{"formula": "bare Ge(100) p(2×2) surface with tilted dimers", "case": "In atom (in CH3In; bonded to C, and to 2 Ge of the surface) of the adsorbed product of the step InMe2* → InMe* + Me* (earlier: InMe3 dissociates at its bond to Me), coverage = 0.78/nm2", "xc": "r2SCAN+rVV10", "remark": "the product may have lower forms", "length of the In–C bond [Å]": 2.17, "shortest In–Ge bond length to the surface [Å]": 2.68, "longest In–Ge(surf) bond length [Å]": 2.69, "height above the topmost non-hydrogen atom of the adsorbate-free surface [Å]": 1.2}